DFT results

When HBr adsorbed on Si-terminated ZrSi2(021) (axes c < a < b) is calculated with rev-vdW-DF2 (remark: some starts fell apart, so it may be short-lived), the shortest adsorbate-to-substrate Br–Zr bond distance is 2.96 Å and the bromine–hydrogen bond length in the adsorbate is 1.48 Å.